We ran RPBE on a single Pd adatom at an A step (with a square microfacet) of Co(0001) (remark: the same calculation in r2SCAN+rVV10 missed its lab check on metal adatoms) and found that its step-foot adsorption energy, E_ads = E(slab+atom) − E(slab) − E(atom) is -3.598 eV.
When a single Ag adatom at an A step (with a square microfacet) of Ir(111) is calculated with DFT-PBEsol (remark: the same calculation in r2SCAN+rVV10 missed its lab check on metal adatoms), the step-foot adsorption energy, E_ads = E(slab+atom) − E(slab) − E(atom) is -3.643 eV.
We ran DFT-PBEsol on a single Cu adatom at a triangular-microfacet step edge (B step) on the (111) face of Ag (remark: the same calculation in r2SCAN+rVV10 missed its lab check on metal adatoms) and found that its step-foot adsorption energy, E_ads = E(slab+atom) − E(slab) − E(atom) is -3.371 eV.
We ran r²SCAN+rVV10 on a lone Cr adatom at a square-microfaceted A step on Ru(0001) (remark: this method missed its lab check on metal adatoms; functionals disagree on its spin; the slab's magnetism may be an artefact) and found that its step-foot adsorption energy, E_ads = E(slab+atom) − E(slab) − E(atom) is -4.039 eV.
When a single Mg atom adsorbed at a close-packed step of Al(100) is calculated with r²SCAN+rVV10 (remark: this method missed its lab check on metal adatoms), the step-foot adsorption energy, E_ads = E(slab+atom) − E(slab) − E(atom) is -1.776 eV.
We ran DFT-PBEsol on a single Ru adatom at a triangular-microfacet step edge (B step) on the (0001) face of Mg (remark: the same calculation in r2SCAN+rVV10 missed its lab check on metal adatoms; the adatom is metastable, as it's lower once it enters or rearranges the surface; functionals disagree on its spin) and found that its step-foot adsorption energy, E_ads = E(slab+atom) − E(slab) − E(atom) is -5.557 eV.
When a single Al adatom at a triangular-microfacet step edge (B step) on the (0001) face of Re is calculated with DFT-PBEsol (remark: the same calculation in r2SCAN+rVV10 missed its lab check on metal adatoms), the step-foot adsorption energy, E_ads = E(slab+atom) − E(slab) − E(atom) is -4.791 eV.
We ran RPBE on a single Sb adatom at a B step (with a triangular microfacet) of Ti(0001) (remark: not checked against measurements) and found that its step-foot adsorption energy, E_ads = E(slab+atom) − E(slab) − E(atom) is -4.529 eV.
We ran RPBE on a single Ti adatom at a triangular-microfacet step edge (B step) on the (0001) face of Os (remark: the same calculation in r2SCAN+rVV10 missed its lab check on metal adatoms) and found that its step-foot adsorption energy, E_ads = E(slab+atom) − E(slab) − E(atom) is -6.072 eV.
We ran RPBE on a single Sn adatom at an A step (with a square microfacet) of Pd(111) (remark: the same calculation in r2SCAN+rVV10 missed its lab check on metal adatoms; the slab's magnetism may be an artefact) and found that its step-foot adsorption energy, E_ads = E(slab+atom) − E(slab) − E(atom) is -4.898 eV.
We ran r²SCAN+rVV10 on a single Al adatom at a triangular-microfacet step edge (B step) on the (111) face of Rh (remark: this method missed its lab check on metal adatoms; the slab's magnetism may be an artefact) and found that its step-foot adsorption energy, E_ads = E(slab+atom) − E(slab) − E(atom) is -5.645 eV.
We ran r²SCAN+rVV10 on a single Ni adatom at a triangular-microfacet step edge (B step) on the (0001) face of Zn (remark: this method missed its lab check on metal adatoms; a lower site may have been missed; the adatom is metastable, as it's lower once it enters or rearranges the surface) and found that its step-foot adsorption energy, E_ads = E(slab+atom) − E(slab) − E(atom) is -4.053 eV.